Q: What does transition-state theory on r²SCAN+rVV10 give for the reaction C4H12NOSi* + H2O → C4H13NOSi + OH* at a full inhibitor layer of bis(dimethylamino)dimethylsilane (bound by SiMe2(NMe2)2 + H* → SiC4H12N* + C2H7N; 3.1 per nm²) on non-crystalline Ta2O5 with 4.7 surface OH groups per square nanometer (1.27 nm² cell, gas at 10 Pa) (remark: this method missed its lab check on layers' densities and losses; one patch of a glass that a learned potential made; the slab has a lower form)?
A: The −k_B d ln k_des/d(1/T) of the gaseous product at 250 °C is 0.59 eV, the log10 of the prefactor of desorption of the gaseous product in s⁻¹ at 250 °C is 18.1 and the log10 k in s⁻¹ for the product desorption step at 250 °C is 12.3.

Task: estimate the DFT-LDA result for rutile-structured TiO2 ((101) film strained 50% of the way to the lattice of RuO2, space group P21/c, the ideal rutile cell's axes, single domain at 0 K and fixed strain) (remark: the same calculation in r2SCAN+rVV10 missed its lab check; undoped rutile TiO2 comes out much too soft).
Answer: large-signal out-of-plane permittivity over ±1 MV/cm 226, through-thickness polarization induced by a 1 MV/cm field 19.90 μC cm⁻² and out-of-plane W_st at 1 MV/cm 9.11 J/cm³

Q: What does ωB97M-V/SMD//B3LYP-D4 give for the intermediate formed during F⁻-induced Y–O scission of the Y2O3 model cluster Y(OH)F(H2O)-OY(OH)2(H2O) in water (3 further explicit waters, etchant at 1 mol/L, a path on which the metal first binds the new group; at this point: with the bond whole and a new group other than water on the metal)?
A: The WBI of the Y–O bond to the leaving group is 0.40, the IAO atomic charge at the Y centre is 1.42 e and the IAO partial charge of the leaving oxygen atom is -0.86 e.

Task: estimate the DFT-LDA result for wurtzite Al0.75Sc0.25N co-doped with Mg (8.33% of cation sites) and Si (8.33% of cation sites) (stress-free, one quasi-random Al28Sc12Si4Mg4N48 cell) (remark: the same calculation in r2SCAN+rVV10 missed its lab check).
Answer: thickness-mode electromechanical coupling coefficient kt² 19.8 %